{"compound": "Lu2OS2", "space_group": "No. 14", "method": "SevenNet-0 (machine-learned potential)", "minimum optical phonon frequency ω_min at the Γ point (imaginary modes negative) [cm^-1]": 58.66}